DFT results

Task: estimate the PBE+D3(BJ) result for WMoS4 (P-6m2) (+1% biaxial strain in the (0001) plane).
Answer: strain along the (0001) plane normal -0.325 %

Q: What does PW91 give for SnSi7 (Cm)?
A: The calculated band gap is 0.2 eV.

Task: estimate the GGA-PBEsol result for LiScSTe (Pmm2, orthorhombic) (-3% biaxial strain in the (001) plane).
Answer: strain-induced change in total energy 16.21 meV per atom and ⟨σ∥⟩ (tension positive) -3.902 GPa

Task: estimate the MEAM (force field) result for delta-TiN (-0.75% biaxial strain in the (110) plane) (remark: without LO-TO splitting).
Answer: highest phonon wavenumber at q = 0 (without LO–TO splitting) 568 1/cm